Computed values

When an O atom (bonded to 1 In and 3 Zn; 3.02 Å from the defect) at interstitial H (charge -1; as H on metal; nearest metals Ga at 1.6 Å, In at 2.5 Å, In at 2.5 Å, Zn at 2.6 Å and Ga at 2.6 Å) in amorphous InGaZnO4 with a low mass density of 5.53 g cm⁻³ is calculated with r²SCAN (remark: such values missed their lab check; a learned potential made the glass; usually not the lowest form at this charge), the NQCC C_Q for ¹⁷O is 2.54 MHz and the electric field gradient asymmetry parameter is 0.24.